Computed values

rev-vdW-DF2 gives the band of the Ge-H stretch of GeH bonded to Ge and two Si (one mode per cell) at the reacting site before the step Cl* + H* → HCl(g) (at the two atoms of one dimer (Ge-Cl and Ge-H)) on (001)-oriented silicon (2×1 surface, bare apart from the active site) (2.4 nm² per periodic cell) a wave number (harmonic) of 1999 cm^-1.